Calculated properties

Compound; Case; Functional; Remark; Segregation energy from the ninth atomic layer to the top atomic layer (negative if favourable) [eV]; Second-layer segregation energy relative to the ninth layer, negative if favourable [eV]; E_seg (9th → 3rd atomic layer, between the dimer rows), negative when favorable [eV]; E_seg (9th → 3rd atomic layer, beneath a dimer row), negative when favorable [eV]; ΔE_seg, 9th-to-4th-layer inter-row site, negative = favorable [eV]; ΔE_seg, 9th-to-4th-layer under-row site, negative = favorable [eV]
clean Si(001)-2×1, strained by +3.0% in its plane; neutral C atom on Si's site, cell area 2.51 nm²; RPBE//r²SCAN+rVV10; "r2SCAN+rVV10 missed its lab check; a bare dimer is flat rather than buckled in some state; on this stretched face a flat dimer may be lower"; -1.11; -0.58; 0.40; -0.58; 0.35; -0.81